{"compound": "Ca2Mg2SnGe", "space_group": "Imma", "method": "SCAN+rVV10", "remark": "doubtful: it includes the strain energy of another functional's geometry", "formation energy per atom [eV atom⁻¹]": -0.60}